Calculated properties

We ran rev-vdW-DF2 on an ordered monolayer of the phosphonic acid C8H19O3P (R-PO(OH)2 → RPO3H* + ½ H2, R = octyl) on bare NiAl(110) (3.46 molecules per nm², 2 per cell) (remark: this kind of calculation missed its lab check; such tilts were far too large) and found that its mean tilt of the tails from the surface normal is 49 degrees. When an ordered monolayer of the phosphonic acid C12H27O3P (R-PO(OH)2 → RPO3H* + H*, R = dodecyl, H* on a surface anion) on clean rutile SnO2(110) (3.11 molecules per nm², 2 per cell) is calculated with rev-vdW-DF2 (remark: this kind of calculation missed its lab check; sensitive to the slab's thickness; such tilts were far too large; a proton has passed between the heads, so the equation gives their average form), the mean tilt of the tails from the surface normal is 56.5 degrees. We ran rev-vdW-DF2 on an ordered monolayer of the amine C12H27N (R-NH2 → RNH2*, R = dodecyl) on bare (111)-oriented palladium surface (4.36 molecules per nm², 2 per cell) (remark: this kind of calculation missed its lab check; r2SCAN+rVV10's magnetism here may be an artefact; such tilts were far too large) and found that its mean tilt of the tails from the surface normal is 40.5 degrees. When an ordered monolayer of the amine C6H7N (R-NH2 → RNH2*, R = phenyl) on clean rutile TiO2(110) (3.49 molecules per nm², 2 per cell) is calculated with rev-vdW-DF2 (remark: this kind of calculation missed its lab check; sensitive to the slab's thickness; such tilts were far too large), the mean tilt of the tails from the surface normal is 42.5 degrees. When an ordered monolayer of the thiol C11H25NS (R-SH → RS* + H*, R = 11-aminoundecyl, H* on a surface anion) on pristine (10-10) face of GaN (4.06 molecules per nm², 2 per cell) is calculated with rev-vdW-DF2 (remark: this kind of calculation missed its lab check; such tilts were far too large), the mean tilt of the tails from the surface normal is 46 degrees. When an ordered monolayer of the carboxylic acid C12H24O3 (R-COOH → RCOO* + ½ H2, R = 11-hydroxyundecyl) on bare (111)-oriented gold surface (3.92 molecules per nm², 2 per cell) is calculated with rev-vdW-DF2 (remark: this kind of calculation missed its lab check; such tilts were far too large; without the herringbone reconstruction), the mean tilt of the tails from the surface normal is 50 degrees.